Calculated properties

CuBe$_{4}$AlO$_{6}$ (P6$_{3}$/mmc, no. 194), (11$\bar{2}$1) slab; r2SCAN+U (remark: may be polar); surface energy γ: 1.73 J/m2
Co$_{3}$PdPt$_{2}$ (P4/mmm, no. 123); DFT (r2SCAN); density: 14.02 g/cm^3; energy above the convex hull of competing phases: 46 meV/atom; cohesive energy: 5.01 eV atom⁻¹; density of states at the Fermi level: 0.70 per eV per atom
K$_{13}$Ga$_{19}$S$_{32}$ (P1, no. 1); r2SCAN+rVV10; modulus of elasticity in shear: 15 GPa; E-modulus: 39 GPa
Sr$_{3}$Mg$_{4}$ON$_{4}$ (R$\bar{3}$m, no. 166), site: Sr2; r2SCAN+U ΔSCF, scaled to measurement; energy of the first 4f→5d absorption band of Ce³⁺: 1.95 eV
Hf2N2Po (Immm); DFT (r2SCAN); density: 9.97 g/cm^3; energy above the convex hull of competing phases: 32 meV/atom; cohesive energy: 6.40 eV atom⁻¹
KVN$_{2}$ (C2/c, no. 15); r2SCAN+rVV10; volume per atom: 16.6 Å³/atom
TlBa$_{2}$AgTe$_{3}$ (Cmce, no. 64); r2SCAN+rVV10; compression modulus: 33 GPa
NiRhAs (P4/nmm, no. 129), (111) slab, without spin polarization; r2SCAN+rVV10; surface energy γ: 1.70 J/m2
Rb$_{4}$NiPtAs$_{4}$ (C2/m, no. 12); hybrid DFT (HSE06); volume per atom: 30.4 Å³/atom
Cu2AuZn2 (I4/mmm); DFT (r2SCAN); net magnetic moment μ: 0.00 μ_B/atom
CoNi$_{4}$ (I4/m, no. 87); DFT (r2SCAN); heat of formation: 0.01 eV atom⁻¹
high-temperature yttrium borate (C2/c, no. 15); DFT (r2SCAN); modulus of elasticity in shear: 51 GPa; E-modulus: 134 GPa
strontium bismuth titanate (SrBi$_{4}$Ti$_{4}$O$_{15}$) (Cmc2$_{1}$, no. 36); DFT (r2SCAN); compression modulus: 88 GPa
Ti$_{2}$TaAu$_{3}$C$_{2}$ (R$\bar{3}$m, no. 166); DFT (r2SCAN); modulus of elasticity in shear: 79 GPa; E-modulus: 207 GPa
IrPtB (Pnma, no. 62), (100) slab; r2SCAN+rVV10; electron work function: 5.48 eV
PbZrO$_{4}$ (P2/c, no. 13), neutral missing oxygen atom ($\mathrm{V_{O}}$); DFT (r2SCAN); change in net spin moment caused by a single vacancy: 0.00 Bohr magnetons